{"formula": "HfO₂(100) (P4₂/nmc) with a Ti(0001) (P6₃/mmc) overlayer, lattice match 4", "xc": "r2SCAN+rVV10 with HSE06 band edges", "remark": "this method failed a lab check: a barrier's change between two metals on one substrate", "Schottky barrier height for electrons [eV]": 1.07, "Schottky barrier height for holes [eV]": 5.23}
{"formula": "P42/mnm IrO2(110) on Fm-3m NaBr(100)", "xc": "r2SCAN+rVV10 with HSE06 band edges", "remark": "this method failed a lab check: a barrier's change between two metals on one substrate", "Schottky barrier height for electrons [eV]": 2.99, "Schottky barrier height for holes [eV]": 2.35}
{"formula": "C2/c Pd5B2(100) on F-43m BAs(110)", "xc": "r2SCAN+rVV10 with HSE06 band edges", "remark": "this method failed a lab check: a barrier's change between two metals on one substrate", "Schottky barrier height for electrons [eV]": 1.43, "Schottky barrier height for holes [eV]": 0.329}
{"formula": "In/BP(001) interface", "xc": "r2SCAN with HSE06 band edges", "remark": "this method failed a lab check: a barrier's change between two contacts on one III–V crystal; this method failed a lab check: a barrier's change between two nitrides or other such compounds on Si or Ge", "Schottky barrier height for electrons [eV]": 1.06, "Schottky barrier height for holes [eV]": 0.888}
{"formula": "InGaN₂(010) (Pmc2₁) [wurtzite (10-10)] with a PtSe₂(0001) (P3̄m1) overlayer", "xc": "r2SCAN+rVV10 with HSE06 band edges", "remark": "this method failed a lab check: a barrier's change between two metals on one substrate", "Schottky barrier height for electrons [eV]": 0.592, "Schottky barrier height for holes [eV]": 1.00}
{"formula": "Nb/ZnTe(001) interface", "xc": "r2SCAN with HSE06 band edges", "remark": "this method failed a lab check: a barrier's change between two contacts on one III–V crystal; this method failed a lab check: a barrier's change between two nitrides or other such compounds on Si or Ge", "Schottky barrier height for electrons [eV]": 1.25, "Schottky barrier height for holes [eV]": 0.709}
{"formula": "Nb(110)/NaTaO₃(001) stack", "xc": "r2SCAN+rVV10 with HSE06 band edges", "Schottky barrier height for electrons [eV]": 0.0640}
{"formula": "KCl(100) (Fm3̄m) with a Sr(0001) (P6₃/mmc) overlayer", "xc": "r2SCAN+rVV10 with HSE06 band edges", "remark": "this method failed a lab check: a barrier's change between two metals on one substrate", "Schottky barrier height for electrons [eV]": 0.724, "Schottky barrier height for holes [eV]": 5.87}
{"formula": "PdGe/Si(111) interface", "xc": "r2SCAN with HSE06 band edges", "Schottky barrier height for electrons [eV]": 0.619, "Schottky barrier height for holes [eV]": 0.500}
{"formula": "IrSi on SiGe(001)", "xc": "r2SCAN with HSE06 band edges", "Schottky barrier height for electrons [eV]": 0.754, "Schottky barrier height for holes [eV]": 0.280}
{"formula": "SrTe(100) (Fm3̄m) with a PtCoO₂(0001) (R3̄m) overlayer", "xc": "r2SCAN+rVV10 with HSE06 band edges", "remark": "this method failed a lab check: a barrier's change between two metals on one substrate", "Schottky barrier height for electrons [eV]": 0.468, "Schottky barrier height for holes [eV]": 1.73}
{"formula": "Na₂Te(111) (Fm3̄m) with an Al(111) (Fm3̄m) overlayer", "xc": "r2SCAN+rVV10 with HSE06 band edges", "remark": "this method failed a lab check: a barrier's change between two metals on one substrate", "Schottky barrier height for electrons [eV]": 1.28, "Schottky barrier height for holes [eV]": 1.44}
{"formula": "ZnSb₂O₆(100) (P4₂/mnm) with a ZrTe₂(0001) (P3̄m1) overlayer", "xc": "r2SCAN+rVV10 with HSE06 band edges", "remark": "this method failed a lab check: a barrier's change between two metals on one substrate", "Schottky barrier height for electrons [eV]": -0.279, "Schottky barrier height for holes [eV]": 3.09}
{"formula": "C₄₉-TiSi₂/SiGe(001) interface", "xc": "r2SCAN with HSE06 band edges", "remark": "this method failed a lab check: a barrier's change between two nitrides or other such compounds on Si or Ge", "Schottky barrier height for electrons [eV]": 0.648, "Schottky barrier height for holes [eV]": 0.387}
{"formula": "Pt(001)/MgGa₂O₄(001) stack", "xc": "r2SCAN+rVV10 with HSE06 band edges", "Schottky barrier height for electrons [eV]": 2.19}
{"formula": "Fm-3m Ag(100) on Fm-3m Li2S(111)", "xc": "r2SCAN+rVV10 with HSE06 band edges", "remark": "this method failed a lab check: a barrier's change between two metals on one substrate", "Schottky barrier height for electrons [eV]": 1.92, "Schottky barrier height for holes [eV]": 2.40}
{"formula": "Fm-3m Pt(111) on I-42d AgAlTe2(101)", "xc": "r2SCAN+rVV10 with HSE06 band edges", "remark": "this method failed a lab check: a barrier's change between two metals on one substrate", "Schottky barrier height for electrons [eV]": 1.40, "Schottky barrier height for holes [eV]": 0.567}
{"formula": "monolayer MoTe2 on NiTe2", "xc": "r2SCAN+rVV10 with HSE06 band edges", "remark": "this method failed a lab check: a barrier's change between two contacts, against spectra", "Schottky barrier height for electrons [eV]": 0.725, "Schottky barrier height for holes [eV]": 0.650}
{"formula": "BPO₄(100) (I4̄) with a MoSi₂(101) (I4/mmm) overlayer", "xc": "r2SCAN+rVV10 with HSE06 band edges", "remark": "this method failed a lab check: a barrier's change between two metals on one substrate", "Schottky barrier height for electrons [eV]": 2.70, "Schottky barrier height for holes [eV]": 6.94}
{"formula": "Im-3m Ta(110) on F-43m ZnS(110)", "experiment": "Ta on ZnS: Schottky barrier for electrons = 1.1 eV (300 K, n-type, highest reported value)", "xc": "r2SCAN+rVV10 with HSE06 band edges", "remark": "this method failed a lab check: a barrier's change between two metals on one substrate", "Schottky barrier height for electrons [eV]": 0.700, "Schottky barrier height for holes [eV]": 2.70}
{"formula": "Pt(001) on LiF(001) (rock salt structure)", "xc": "r2SCAN+rVV10 with HSE06 band edges", "Schottky barrier height for electrons [eV]": 7.63}
{"formula": "Cu₂GeSe₃(010) (Cc) with a Pt₃Si(101̄) (C2/m) overlayer", "xc": "r2SCAN+rVV10 with HSE06 band edges", "remark": "this method failed a lab check: a barrier's change between two metals on one substrate", "Schottky barrier height for electrons [eV]": 0.00885, "Schottky barrier height for holes [eV]": 0.474}
{"formula": "W(110)/La-terminated La₂SiO₅(010) stack", "xc": "r2SCAN+rVV10 with HSE06 band edges", "Schottky barrier height for electrons [eV]": 1.93}
{"formula": "BN(0001) (P6₃/mmc) with a Co₂FeAl(111) (Fm3̄m) overlayer", "xc": "r2SCAN+rVV10 with HSE06 band edges", "remark": "this method failed a lab check: a barrier's change between two metals on one substrate", "Schottky barrier height for electrons [eV]": 1.91, "Schottky barrier height for holes [eV]": 3.61}
{"formula": "I4/mmm Pt2Si(101) on Fm-3m CaO(100)", "xc": "r2SCAN+rVV10 with HSE06 band edges", "remark": "this method failed a lab check: a barrier's change between two metals on one substrate", "Schottky barrier height for electrons [eV]": 2.93, "Schottky barrier height for holes [eV]": 2.38}
{"formula": "ZnSb₂O₆(100) (P4₂/mnm) with a RuO₂(100) (P4₂/mnm) overlayer, lattice match 3", "xc": "r2SCAN+rVV10 with HSE06 band edges", "remark": "this method failed a lab check: a barrier's change between two metals on one substrate", "Schottky barrier height for electrons [eV]": 0.103, "Schottky barrier height for holes [eV]": 2.71}
{"formula": "GaP(111)B (F4̄3m) with a Zn(0001) (P6₃/mmc) overlayer", "xc": "r2SCAN+rVV10 with HSE06 band edges", "remark": "this method failed a lab check: a barrier's change between two metals on one substrate", "Schottky barrier height for electrons [eV]": 1.74, "Schottky barrier height for holes [eV]": 0.469}
{"formula": "MgO(100) (Fm3̄m) with a TiAl(110) (P4/mmm) overlayer", "xc": "r2SCAN+rVV10 with HSE06 band edges", "remark": "this method failed a lab check: a barrier's change between two metals on one substrate", "Schottky barrier height for electrons [eV]": 2.79, "Schottky barrier height for holes [eV]": 3.90}
{"formula": "AlGaN₂(100) (Pmc2₁) [wurtzite (11-20)] with a HfC(100) (Fm3̄m) overlayer, lattice match 2", "xc": "r2SCAN+rVV10 with HSE06 band edges", "remark": "this method failed a lab check: a barrier's change between two metals on one substrate", "Schottky barrier height for electrons [eV]": 2.17, "Schottky barrier height for holes [eV]": 2.22}
{"formula": "HfSe₂(0001) (P3̄m1) with a Bi₃Se₄(0001) (R3̄m) overlayer", "xc": "r2SCAN+rVV10 with HSE06 band edges", "remark": "this method failed a lab check: a barrier's change between two metals on one substrate", "Schottky barrier height for electrons [eV]": 0.226, "Schottky barrier height for holes [eV]": 0.773}
{"formula": "NaF(100) (Fm3̄m) with a NiSi₂(111) (Fm3̄m) overlayer", "xc": "r2SCAN+rVV10 with HSE06 band edges", "remark": "this method failed a lab check: a barrier's change between two metals on one substrate", "Schottky barrier height for electrons [eV]": 2.31, "Schottky barrier height for holes [eV]": 6.53}
{"formula": "P63/mmc Ti(10-10) on C2/c CaGa4O7(100)", "xc": "r2SCAN+rVV10 with HSE06 band edges", "remark": "this method failed a lab check: a barrier's change between two metals on one substrate", "Schottky barrier height for electrons [eV]": 0.119, "Schottky barrier height for holes [eV]": 4.37}